Calculated properties

Compound & Space group & Method & Result \\
\hline
Ni14CuIn intermetallic & Amm2, No. 38 & r²SCAN & number of 3d electrons per nickel atom in filled states 8.8; occupied Ni 3d band centre relative to E_F -2.18 eV; number of 3d electrons per copper atom in filled states 9.7; occupied Cu 3d band centre relative to E_F -3.23 eV; number of 5s electrons per indium atom in filled states 1.3; occupied In 5s band centre relative to E_F -7.43 eV \\
strontium osmium oxide (Sr11Os4O24) & I4_1/a, No. 88 & r²SCAN & number of 5d electrons per osmium atom in filled states 4.9; osmium 5d band centre (filled states only, valence band top at zero) -5.83 eV; number of 2p electrons per oxygen atom in filled states 5.0; oxygen 2p band centre (filled states only, valence band top at zero) -3.33 eV \\
yttrium cobalt ruthenium silicide (YCoRuSi2) & I-4m2, No. 119 & r²SCAN & number of 3p electrons per silicon atom in filled states 2.9; occupied Si 3p band centre relative to E_F -3.64 eV \\
Ba8RhPd2Ag intermetallic & P2/m, No. 10 & r²SCAN & number of 4d electrons per silver atom in filled states 9.9; occupied Ag 4d band centre relative to E_F -5.18 eV \\
actinium magnesium iron oxide (Ac2MgFeO6) & C2/m, No. 12 & r²SCAN+U & number of 3d electrons per iron atom in filled states 5.6; iron 3d band centre (filled states only, valence band top at zero) -5.95 eV; number of 6d electrons per actinium atom in filled states 1.1; actinium 6d band centre (filled states only, valence band top at zero) -3.06 eV; number of 5f electrons per actinium atom in filled states 0.4; actinium 5f band centre (filled states only, valence band top at zero) -2.70 eV \\
barium uranium neptunium sulfide (Ba2UNpS6) & P2_1/c, No. 14 & r²SCAN+rVV10 & number of 5p electrons per barium atom in filled states 6.0; barium 5p band centre (filled states only, valence band top at zero) -13.17 eV; number of 6d electrons per uranium atom in filled states 2.7; number of 5f electrons per uranium atom in filled states 2.8; uranium 5f band centre (filled states only, valence band top at zero) -1.67 eV; number of 6d electrons per neptunium atom in filled states 2.1 \\
ScGaGe2 & I4/mmm & r²SCAN & number of 3d electrons per scandium atom in filled states 2.1; occupied Sc 3d band centre relative to E_F -2.46 eV; number of 4s electrons per gallium atom in filled states 1.3; occupied Ga 4s band centre relative to E_F -5.92 eV; number of 4p electrons per gallium atom in filled states 1.8; occupied Ga 4p band centre relative to E_F -4.63 eV \\
thulium aluminum carbide (TmAl3C3) & P6_3/mmc, No. 194 & r²SCAN & number of 5d electrons per thulium atom in filled states 2.0; number of 3p electrons per aluminum atom in filled states 1.5; number of 2p electrons per carbon atom in filled states 3.8; carbon 2p band centre (filled states only, valence band top at zero) -3.01 eV \\
Sc3CS2 & Immm, No. 71 & r²SCAN & number of 3d electrons per scandium atom in filled states 1.8; number of 2p electrons per carbon atom in filled states 3.5; occupied C 2p band centre relative to E_F -2.47 eV; number of 3p electrons per sulfur atom in filled states 4.8; occupied S 3p band centre relative to E_F -5.18 eV \\
HfNb4In intermetallic & Cmmm, No. 65 & r²SCAN & number of 5p electrons per indium atom in filled states 2.3; occupied In 5p band centre relative to E_F -2.59 eV \\
lithium bismuth zinc oxide (Li3BiZn2O6) & C2/m, No. 12 & r²SCAN & number of 2p electrons per oxygen atom in filled states 5.2; oxygen 2p band centre (filled states only, valence band top at zero) -2.28 eV \\
alpha-Bi(SeO3)Cl & - & r²SCAN & number of 3p electrons per chlorine atom in filled states 5.5; chlorine 3p band centre (filled states only, valence band top at zero) -1.53 eV; number of 2p electrons per oxygen atom in filled states 4.9; oxygen 2p band centre (filled states only, valence band top at zero) -2.52 eV \\